DFT results

* Mg2CaEu3 in P4/mmm: r2SCAN meta-GGA magnetic moment 3.84 μB/atom
* delafossite YCuO2 in R-3m, -2% uniaxial strain along [11-20]: DFT (PBEsol) (remark: without LO-TO splitting) highest Γ-point phonon frequency 677 cm⁻¹
* CoCu3 in Pmmm: PBEsol+SOC magnetic moment 0.37 μB/atom
* SnPtS4 in P-3m1: DFT-LDA hole effective mass (harmonic mean over directions) 1.180 m₀
* PtIrMo6 in P4/mmm: DFT-LDA near-Fermi-level density of states (DOS, window half-width ≈ 0.2 eV) 0.901 states/eV per atom
* CrC in Cmcm: PBEsol+DMFT computed band-gap energy 0.00 eV
* Sc2S in P4/nmm: DFT (PBEsol) ρ_0λ along c 28.03 10⁻¹⁶ Ω m²
* β-HgS in F-43m: r2SCAN meta-GGA Γ-point frequency of the computational cell's topmost phonon branch 158.1 cm⁻¹
* Cu2Si in R-3m: DFT (PBEsol) (remark: without LO-TO splitting) highest Γ-point phonon frequency 324 cm⁻¹
* K2RbNaOI2 in I4mm: DFT (PBEsol) electron band mass 0.33 m₀
* 3R-MoS2 in R3m: DSH computed band-gap energy 1.46 eV
* Cu3Ti in Fm-3m: MACE-MPA-0 (machine-learned potential) (remark: without LO-TO splitting) highest Γ-point phonon frequency 241 cm⁻¹